First-principles data

Task: estimate the HSE06 result for an O vacancy near the interface between monoclinic ZrO2(001) and amorphous SiO2, ZrO2 on top (m-ZrO2, d = 0.5 Å from interface 2, site with 1 Si and 2 Zr neighbours) (remark: one site in one model; a metastable level; this method missed its lab check; includes rebonding).
Answer: unrelaxed (vertical) level for charge 0→+1, measured up from the VBM of monoclinic ZrO2 1.59 eV, Franck-Condon shift in the final state of the 0 → +1 charge transition 1.82 eV and mass-weighted atomic displacement on charge capture or emission, ΔQ (+1/0) 8.9 amu^½ Å